rhombohedral Bi2ScNaO6 (space group R3, rhombohedral) (+1.5% biaxial strain in the (0001) plane) was studied in DFT-r2SCAN (remark: doubtful), where its static k value equals 23.8.

Within DFT-PBEsol, PbSnSSe (space group R-3m) (-3% biaxial strain in the (0001) plane) is found to have a calculated band gap Eg of 0.00 eV.

Within mBEEF, CrNi4 (space group I4/m) is found to have a calculated band gap Eg of 0.00 eV.

rhombohedral GaNaH (space group R-3m, rhombohedral) was studied in DFT-r2SCAN, where its D_calc equals 3.058 g cm⁻³, its cell length a equals 4.449 Å, its unit-cell parameter c equals 17.81 Å and its average distance from the Na site to its 4 nearest neighbors equals 2.506 Å.

Within SevenNet-0 (machine-learned potential), monoclinic LaBa3O4 (space group C2/m, monoclinic) is found to have a softest optical mode frequency at q = 0 (negative if unstable) of 54.77 cm-1.

Within DFT-PBEsol, orthorhombic AlIn2BN4 (space group Amm2, orthorhombic) is found to have a volume per atom of 11.4 Å³ per atom.

tetragonal ordered Sn0.3Si0.7 (space group I-4m2, tetragonal) (on the lattice of Ge3Si7) was studied in DFT-r2SCAN, where its density of states N(E) averaged over approximately EF ± 0.2 eV equals 0.136 states/eV per atom.

orthorhombic Ti2SnCaO6 (space group Amm2, orthorhombic) was studied in DFT-PBEsol, where its polycrystalline transverse sound velocity equals 3.248 km/s and its elastic-constant Debye temperature TD equals 462.9 K.

Within PET-OMat-S (machine-learned potential), ScNb3Zr2 (space group P-62m) is found to have a ΔHf of 0.21 eV atom⁻¹.

Within MS2, MgPd2As (space group Fm-3m) is found to have a density of states N(E) averaged over approximately EF ± 0.2 eV of 0.383 states/eV per atom and an average vF of 5.906 10⁵ m/s.

Within DFT-r2SCAN, orthorhombic Ir2TaMg (space group Pmmm, orthorhombic) is found to have a ΔHf of -0.62 eV atom⁻¹.

Within r²SCAN+D3(BJ)-ATM+SOC, rhombohedral YCsSeTe (space group R3m, rhombohedral) (on the lattice of CsAcSeTe) is found to have a calculated band gap Eg of 1.97 eV.

Tl3H2F (space group Immm) (at 1.5 GPa) was studied in HSEsol+SOC (remark: doubtful: it relaxed to a cell whose proportions differ from the given one's by over 8%), where its calculated band gap Eg equals 0.00 eV.

monoclinic ScK2SbS4 (space group P2/m, monoclinic) was studied in SevenNet-0+D3(BJ) (machine-learned potential), where its ΔHf equals -1.36 eV atom⁻¹.

Within DFT (LDA), rhombohedral WSTe (space group R3m, rhombohedral) (+2% biaxial strain in the (0001) plane, other dimensions held) (remark: doubtful: the gap is so narrow that the bands may be crossed or inverted) is found to have a calculated Eg^dir of 1.319 eV.

trigonal HfTiS3Se (space group P3m1, trigonal) was studied in r²SCAN+rVV10 (remark: doubtful: the gap is so narrow that the bands may be inverted), where its electron effective mass m* equals 0.74 m0.

Sr2Bi2O2S3 (space group C2/m) was studied in DD-r²SCANH+SOC, where its calculated Eg^dir equals 2.020 eV.

cubic AlKCs2Cl6 (space group Fm-3m, cubic) was studied in PBEsol+D3(BJ), where its average ε∞ equals 2.745, its n∞ (orientational average) equals 1.657 and its birefringence Δn (ne − no) equals 0.000.

orthorhombic LiPd5 (space group Cmmm, orthorhombic) was studied in DFT-r2SCAN, where its density of states N(E) averaged over approximately EF ± 0.2 eV equals 1.093 states/eV per atom.

SnGe2SiSe8 (space group P-4) was studied in DFT-PBEsol, where its electron effective mass m* equals 0.78 m0.

tetragonal AuPtNb2 (space group I4/mmm, tetragonal) was studied in r²SCAN+rVV10, where its ΔHf equals -0.40 eV atom⁻¹.

tetragonal ordered Sn0.25Si0.75 (space group P-4m2, tetragonal) (+3% uniaxial strain along [100]) was studied in DFT (LDA), where its strain energy equals 7.566 meV per atom and its uniaxial stress (+ tensile, − compressive) equals 3.414 GPa.

cubic AuPtY2 (space group Fm-3m, cubic) was studied in DFT-PBEsol, where its calculated band gap Eg equals 0.00 eV.

In the lab, CuBr (F-43m) at ambient pressure shows a density of 5.05 g/cm³. In the lab, CuBr (γ, cubic, F-43m) at ambient pressure shows a = 5.69 Å. Within DFT-HSE06, gamma-CuBr (space group F-43m, cubic) (at 1.5 GPa) is found to have a cell length a of 5.673 Å, a D_calc of 5.218 g cm⁻³, a mean nearest-neighbour (NN) spacing of 2.457 Å, a shortest Br–X distance (X in the first shell) of 2.457 Å, a first-shell Br bond distance (max.) of 2.457 Å and a (V − V0)/V0 of -3.577 %.